Computed values

Formula & Symmetry & System & Theory & Remark & Result \\
\hline
Ag₃NbS₂TeSe & No. 8 & - & PET-OMat-S (machine-learned potential) & - & Debye temperature from elastic constants 166.3 K \\
Al₄NAs₃ & No. 38 & - & PET-OMAD-S (machine-learned potential) & without LO-TO splitting & highest optical phonon frequency at Γ 543 cm-1 \\
Al₄PAs₂Sb & No. 121 & - & PBEsol & - & directionally averaged hole effective mass (harmonic mean) 0.272 m_e; Voigt–Reuss–Hill shear modulus 37.73 GPa; VRH Young's modulus 95.97 GPa; c11 104.6 GPa; c12 52.60 GPa \\
Ga₆P₂As₃Sb & No. 25 & - & HSE06 & - & computed electronic band gap 1.18 eV \\
AgIn₃As₂S₂ & No. 115 & P = 4.5 GPa & optPBE-vdW & - & lowest optical-branch frequency at the BZ center (negative for an imaginary mode) 11.52 cm-1 \\
TiMnSb & No. 129 & - & HISS+SOC & - & volume per atom 16.7 A^3/atom \\
ZrVSi₂O₇ & No. 5 & - & r2SCAN & - & me* 2.14 m_e \\
SrCaRuH6 & F-43m & - & PBEsol & - & average electronic part of the relative permittivity 4.656; direction-averaged n(0) 2.158; ne − no 0.000 \\